Computed values

formula & symmetry & system & method & remark & result \\
\hline
Sr2MgZn4Si3 & P-4m2 & neutral Sr vacancy, 30-atom cell & LDA & - & density of states within about 0.4 eV of the Fermi energy 0.302 states/eV per atom \\
BaCrS$_3$ & P6$_3$/mmc & $\mathrm{Yb_{Ba}}$, doped with 25% ytterbium & GGA-PBEsol & doubtful & density of states within about 0.4 eV of the Fermi energy 1.094 states/eV per atom; spin polarization near the Fermi level 39.57 %; total spin magnetic moment of the cell 7.042 Bohr magnetons \\
HfCo$_4$Ag & F-43m & - & HSE12s & - & density of states within about 0.4 eV of the Fermi energy 0.300 states/eV per atom; spin polarization near the Fermi level 13.03 %; highest spin magnetic moment among all atomic sites 2.106 Bohr magnetons \\
Hf2Nb4CN5 & P3m1 & neutral N vacancy (site 1 of 5), 48-atom cell & GGA-PBEsol & - & density of states within about 0.4 eV of the Fermi energy 0.340 states/eV per atom \\
cubic TiAl$_3$ & - & - & r2SCAN+SOC & - & density of states within about 0.4 eV of the Fermi energy 0.525 states/eV per atom \\
Ca$_{5}$Ir$_{3}$O$_{12}$ & P$\bar{6}$2m & Bi atom occupying an Ir lattice site, 1 of 6 replaced & r²SCAN & - & density of states within about 0.4 eV of the Fermi energy 0.472 states/eV per atom \\
MgAg2Ga5 & Pbam & neutral Ga vacancy (next to 4 Ag, 6 Ga and 2 Mg), 32-atom cell & HSE & - & density of states within about 0.4 eV of the Fermi energy 0.280 states/eV per atom \\
Sr3Pd7Si2 & C2/m & As substituting for Si, 1 in 6 & HSE & - & density of states within about 0.4 eV of the Fermi energy 0.302 states/eV per atom \\
Ta$_6$MnAl$_6$ & R-3m & $\mathrm{W_{Ta}}$ (14-fold site), sublattice concentration 1/24 & EV93 & not the ground state & density of states within about 0.4 eV of the Fermi energy 0.618 states/eV per atom; spin polarization near the Fermi level -13.77 %; total spin magnetic moment of the cell 9.759 Bohr magnetons; highest spin magnetic moment among all atomic sites 2.482 Bohr magnetons \\
HfZrCS & R3m & - & r²SCAN & - & density of states within about 0.4 eV of the Fermi energy 0.165 states/eV per atom \\
Zr3TaN4 & R-3m & neutral N vacancy (next to 6 Zr), 32-atom cell & HSE & - & density of states within about 0.4 eV of the Fermi energy 0.303 states/eV per atom \\
Ru$_4$Co$_4$Au & I4/mmm & - & r²SCAN & - & density of states within about 0.4 eV of the Fermi energy 1.260 states/eV per atom \\
ScCo$_2$ZnGe$_2$ & P-3m1 & - & r2SCAN-L & - & density of states within about 0.4 eV of the Fermi energy 0.661 states/eV per atom \\
CaRu$_2$BGe$_2$ & P4/mmm & - & SCAN & - & density of states within about 0.4 eV of the Fermi energy 0.336 states/eV per atom \\
Ca$_2$Zn$_3$Ga$_4$Sn & P-4m2 & $\mathrm{V_{Zn}}$ (q = 0) (5-fold site), supercell of 30 atoms & r²SCAN & - & density of states within about 0.4 eV of the Fermi energy 0.292 states/eV per atom \\
Y$_3$RhAl$_3$Sn$_2$ & P31m & $\mathrm{Al_{Y}}$ (q = 0), supercell of 27 atoms & HSE & - & density of states within about 0.4 eV of the Fermi energy 0.290 states/eV per atom \\